DFT results

crystal	case	functional	remark	thermodynamic charge-state transition energy (0/-1) measured from the valence band top of amorphous La₂O₃ [eV]	CTL (0/-1) depth below the a-La₂O₃ CBM [eV]	thermodynamic charge-state transition energy (0/-1) measured from the valence band top of amorphous SiO₂ [eV]	CTL (0/-1) depth below the a-SiO₂ CBM [eV]
interstitial H near the a-La₂O₃/a-SiO₂ interface	3.5 Å from interface 2 in a-SiO₂, bonded to 1 O for q = +1 and to 1 Si for q = -1	HSE06	one site in one model; a metastable level; its depth differs with its charge; this method missed its lab check	1.70	3.03	3.89	3.58